Simulation summary

Within RPBE//rev-vdW-DF2, the reaction cyclo[C(CH3)(O)CHCHCHCH]* → (MeCp)* + O* on Rh(111) (remark: not checked against measurements) is found to have a reaction energy relative to isolated adsorbed species, without coadsorbate interactions of -0.84 eV.

An O atom (bonded to 3 Ga; 3.80 Å from the defect) at interstitial H (charge -1; as a hydroxyl; nearest metals Ga at 2.4 Å, In at 2.4 Å, Ga at 2.6 Å, Ga at 2.7 Å and Ga at 3.3 Å) in In-Ga-Zn oxide (amorphous, 1:4:1 metal atomic ratio) was studied in HSE06 on r²SCAN geometries (remark: such values missed their lab check; a learned potential made the glass; metals trap two of the electrons, and in HSE06 such forms are almost never as stable as charge +1; includes a lasting rearrangement of the glass), where its ¹⁷O C_Q equals 4.75 MHz.

Within HSE06 on r²SCAN geometries, an O atom (bonded to 3 In; 3.74 Å from the defect) at an O vacancy holding one H (charge -1; as H on metal; the missing O was bonded to 2 In and 1 Ga; nearest metals Zn at 1.5 Å, In at 1.9 Å, Zn at 2.1 Å, Zn at 2.6 Å and Ga at 3.0 Å) in non-crystalline InGaZnO4 formed by cooling at 270 kelvin per picosecond (remark: such values missed their lab check; a learned potential made the glass; metals trap two of the electrons, and in HSE06 such forms are almost never as stable as charge +1; includes a lasting rearrangement of the glass) is found to have a ¹⁷O C_Q of 5.20 MHz.

Ga-P bond oxidation in an aqueous medium with HO2⁻ as the oxidant (GaP represented by a Ga(OH)2(H2O)-PH2 cluster) (reactants plus 3 explicit H2O, etchant conc. 1 M, multistep oxidative route) was studied in ωB97M-V/SMD//B3LYP-D4 (remark: this method missed its lab check; B3LYP-D4 and ωB97M-V disagree, so the saddle may be misplaced; probably too high, as this functional overestimates saddles with a long O-O bond; the metal has fewer neighbors than in many solids, so may react far more easily than its film; the metal may hold too few waters; ωB97M-V's barriers on metals are below measured ones), where its gas-phase electronic energy term in the Gibbs free energy barrier ΔG‡ at 25 °C equals 145.2 kJ mol⁻¹, its continuum solvation term of the activation Gibbs energy ΔG‡ at 25 °C equals -23.6 kJ mol⁻¹, its zero-point energy contribution to the Gibbs free energy of activation at 25 °C equals -11.5 kJ mol⁻¹, its ΔH‡_thermal (25 °C, excl. ZPE) equals 2.9 kJ mol⁻¹ and its entropic barrier −TΔS‡ at 25 °C equals -6.2 kJ mol⁻¹.

Within r²SCAN+rVV10, an adsorbed cobalt cluster of 4 atoms on clean NiAl(110) (most favorable lying-down configuration) is found to have a shortest intracluster Co–Co distance of 2.37 Å, a shortest distance to a surface Ni atom of 2.34 Å, a cluster net charge from Bader analysis of -1.33 e, a cluster net spin magnetic moment from Hirshfeld analysis of 8.2 μB and an adhesion energy from a single-point free-cluster reference at the supported geometry (positive if bound) of 8.57 eV.

the gas-phase dissociative ionization e⁻ + PH(OMe) → P(OMe)⁺ + H + 2 e⁻ was studied in r²SCAN-D4//ωB97X-D3(BJ) (remark: not checked against measurements), where its thermochemical threshold E_th(0 K) equals 11.11 eV.

Within rev-vdW-DF2, an ordered monolayer of the phosphonic acid C4H11O3P (R-PO(OH)2 → RPO3* + H2, R = butyl) on bare Cu(100) surface (grafting density 5.26 molecules/nm², 2 per simulation cell) (remark: not checked against measurements) is found to have a ΔE_rxn per molecule (vs uncoated surface + gas, negative if favourable) of -0.57 eV, a ΔE_rxn per unit area (vs uncoated surface + gas, negative if exothermic) of -3.0 eV/nm² and a bare-surface work function Φ_0 of 4.81 eV.

Within optB88-vdW//rev-vdW-DF2, atomic F adsorbed on Al/Ir-terminated IrAl(110) (remark: the same calculation in rev-vdW-DF2 missed its lab check) is found to have a ΔE_ads (negative for stable adsorption) of -4.59 eV and a formation energy w.r.t. HF(g) + H2(g) of -0.80 eV.

An O atom (bonded to 3 Ga; 3.20 Å from the defect) at an O vacancy (charge 0; the missing O was bonded to 2 Ga and 2 Zn; nearest metals Zn at 1.6 Å, Ga at 1.6 Å, Zn at 2.2 Å, Ga at 2.3 Å and Ga at 3.2 Å) in amorphous Ga-Zn oxide (Ga:Zn = 5:1) was studied in DFT-r2SCAN (remark: not checked against measurements; a learned potential made the glass; with the core hole its sign may differ), where its initial-state O 1s core-level binding energy shift relative to the O average in the defect-free film equals -0.16 eV and its change in the atom's initial-state O 1s binding energy on introducing the defect equals 0.05 eV.

Within ωB97M-V//ωB97X-D3(BJ), the gas-phase dissociative ionization e⁻ + BBr3(SMe2) → BBr3 + Me2S⁺ + 2 e⁻ (remark: not checked against measurements) is found to have a thermochemical threshold E_th(0 K) of 9.39 eV.

Within rev-vdW-DF2, atomic H adsorbed on Ru(0001) precovered with 1.3 dmbd per nm² (1.59 nm² cell, dmbd: 2,3-dimethylbutadiene) is found to have a shortest H–Ru bond length between adsorbate and surface of 1.90 Å.

Within r²SCAN+rVV10, one Ne atom on free-standing monolayer h-BN with a triangular nine-atom hole (six B and three N) whose 9 rim atoms each carry one H is found to have a vibrational zero-point correction to the saddle-point energy for permeation, measured from the free gas of 0.013 eV.